V4MoAl intermetallic (P4/mmm), Zn_Al, substituted fraction x = 1/4 | PBEsol+DMFT | largest lasting moment of a d shell in the paramagnet 0.278 μB | largest instantaneous moment of a d shell 1.964 μB
Ag3GeS4 (Pmn21) | DFT-PBEsol (remark: without LO-TO splitting) | top optical phonon 356 cm-1
Cu2Al intermetallic (I41/amd), (001) face, 5.6 Å slab | DFT-HSE06 | work function 4.38 eV
ZrCoCu2 intermetallic (I4/mmm), (100) face, 5.4 Å slab | DFT-r2SCAN (remark: doubtful: the cells may be in different spin or electronic states, so their differences needn't come from the stated change) | surface energy 1.92 J/m2
GaF3, (10-10) film, about 7 Å thick | DFT-HSE06 | electron affinity 4.92 eV
Ge2N2S (Cmc21) | DFT-HSE06 | density 4.317 g/cm³ | mean distance to the nearest neighbour 1.901 Å | lattice constant a 10.66 Å | lattice constant b 5.790 Å | lattice constant c 5.119 Å | mean distance from S to its 2 nearest neighbours 2.209 Å
La2RhNi3Si4 (lanthanum rhodium nickel silicide) (P-4m2), neutral La_i, pure-element reservoirs, 30-atom supercell | DFT-r2SCAN | defect formation energy 4.96 eV
Sc3Cu4Si4 (C2/m), Ge substituting for Si (3-fold site), 1 in 12 | DFT-HSE06 | density of states within about 0.4 eV of the Fermi level 0.179 states/eV per atom
delta-FeAl3Si2 (Pbcn), Co_Fe, substituted fraction x = 1/4 | DFT-r2SCAN | lattice constant a 6.010 Å | lattice constant b 6.012 Å | lattice constant c 9.439 Å | mean distance from the doped site to its 10 nearest neighbours 2.479 Å | change in volume per atom -0.049 %
TaNb6 intermetallic (I4/mmm), (100) face, 4.9 Å slab | DFT-PBEsol | surface energy 2.52 J/m2
Mn4CoPt3 intermetallic (Pmmm) | DFT-PBEsol | density of states within about 0.4 eV of the Fermi level 0.599 states/eV per atom | spin polarisation near the Fermi level 20.56 % | largest spin moment on one atom 3.666 μB
Ta5Mo3 intermetallic (C2/m), (010) face, 8.0 Å slab | DFT-PBEsol | density of states within about 0.2 eV of the Fermi level 1.085 states/eV per atom
PtAg3 intermetallic (I4/mmm) | r2SCAN+SOC | volume 16.6 Å³/atom
Cd2ZnSe3 (Imm2), Cu substituting for Cd, 1 in 10 | PBEsol+D3 (remark: doubtful: it includes the strain energy of another functional's geometry) | substitution energy 1.68 eV
V2FePt6 intermetallic (P-62m), neutral Fe_V, cell size N_atoms = 27 | DFT-PBEsol (remark: not the ground state) | density of states within about 0.4 eV of the Fermi level 0.849 states/eV per atom | spin polarisation near the Fermi level -9.74 % | net spin moment of the cell 11.21 μB | largest spin moment on one atom 2.868 μB
Ni6AuIn4Bi (P-6m2), Sn substituting for In (site 2 of 3), 1 in 12 | DFT-HSE06 | substitution energy -0.12 eV